DFT results

Crystal; Symmetry; Case; Method; Film's refractive index n at 220 nm; Film's extinction coefficient k at 220 nm
tetragonal copper(II) chromite; I41/amd, no. 141; gap: own, wavelength: 220, period: 114, width: 34, height: 171; r2SCAN+U, with independent particles; 2.69; 0.98